r2SCAN run on Ba3FeSb2O6 (P-3m1, trigonal) finished: D(E) averaged from about 0.4 eV below to about 0.4 eV above EF = 0.313 states/eV per atom, spin polarization near the Fermi level = -36.30 %, largest local magnetic moment (spin contribution) = 3.762 Bohr magnetons
WC run on Sr2Bi2O7 (C2/m, monoclinic) (remark: doubtful: it includes the strain energy of another functional's geometry) finished: formation energy = -1.60 eV/atom
PBEsol run on Fe6CoNi3 (P4mm, tetragonal) (remark: doubtful) finished: spin polarization near the Fermi level = -24.17 %
r2SCAN run on Np2Te5 (P42/nmc, tetragonal) finished: magnetic moment per atom = 0.99 μ_B/atom
r2SCAN run on ScIn2S4 (Imma, orthorhombic) finished: a = 7.654 angstrom, lattice constant b = 7.733 angstrom, c = 11.05 angstrom, crystal density = 4.089 g cm⁻³, nearest-neighbor distance averaged over all atoms = 2.571 angstrom, shortest S nearest-neighbour distance = 2.545 angstrom
LDA run on Pt4CoAl5 (P4/mmm), +3% shear strain between [001] and [100] finished: D(E) averaged from about 0.2 eV below to about 0.2 eV above EF = 0.429 states/eV per atom
r2SCAN run on Ti2N2S (Cmc21, orthorhombic), +2% strain applied along the [001] axis finished: lowest ω_opt(Γ) (< 0 if imaginary) = 76.33 cm^-1, average high-frequency dielectric constant = 7.143, isotropically averaged refractive index n(λ → ∞) = 2.673
r2SCAN run on KNaZnCdSbAs (P3m1) finished: crystal density = 4.391 g cm⁻³, nearest-neighbor distance averaged over all atoms = 2.864 angstrom, a = 4.511 angstrom, c = 9.367 angstrom, ⟨d⟩ from the As site to its 3 NNs = 2.620 angstrom
r2SCAN+rVV10 run on Cd2SnSSe2 (P-3m1, trigonal) finished: formation energy = -0.61 eV/atom
r2SCAN run on Co2Ni3Pt5Cu6 (P1), P1 order with 59% unlike pairs finished: V/N = 12.7 Å³ per atom
BEEF-vdW run on Hf3PbC2 (P63/mmc) finished: D(E) averaged from about 0.4 eV below to about 0.4 eV above EF = 0.272 states/eV per atom
PBEsol run on MnPdPt2Ni2 (P2/m, monoclinic) finished: ⟨d⟩ from the Pd site to its 12 NNs = 2.656 angstrom
PET-MAD-S 1.6 (machine-learned potential) run on Ti6CuP2 (P-62m) finished: lowest ω_opt(Γ) (< 0 if imaginary) = 156.5 cm^-1
HSE06 run on BaAgZn2 (R-3m, rhombohedral) finished: bulk modulus K = 37 GPa
HSE06 run on Tl2Li2SeTe (P4mm, tetragonal), lattice fixed to that of K2Li2SeTe finished: calculated band gap Eg = 1.35 eV
rVV10 run on GaBNAs (Cmm2, orthorhombic) finished: V/N = 18.1 Å³ per atom
r2SCAN+D4 run on C4H12Si (Pnma) finished: electron effective mass = 0.58 m_e
rVV10 run on C6H2B2Cl2O4 (P-1, triclinic), external pressure of 2 GPa finished: electron effective mass = 1.48 m_e
PBEsol run on CsNa2PO4 (I-42m, tetragonal), lattice fixed to that of CsNa2VO4 finished: electron effective mass = 0.45 m_e
rev-vdW-DF2 run on ZrNb3Se8 (R-3m), +1.2% biaxial strain in the (0001) plane finished: D(E) averaged from about 0.4 eV below to about 0.4 eV above EF = 0.545 states/eV per atom, elastic strain energy = 2.523 meV per atom, average in-plane stress (tensile positive) = 1.540 GPa
r2SCAN+D3(BJ) run on Xe (Im-3m, cubic), external pressure of 3 GPa finished: V/N = 44.7 Å³ per atom
MS2 run on Nb7Pb (I4/mmm, tetragonal) finished: V/N = 18.7 Å³ per atom
HSE06 run on Cu9In2Ge (P4/mmm, tetragonal), ε_biax = +1% in the (110) plane finished: D(E) averaged from about 0.4 eV below to about 0.4 eV above EF = 0.260 states/eV per atom, elastic strain energy = 1.842 meV per atom, average in-plane stress (tensile positive) = 1.959 GPa
HSE06+D3(BJ) run on Al2Ga2SSe5 (P-3m1) (remark: doubtful) finished: calculated minimum direct band gap = 0.850 eV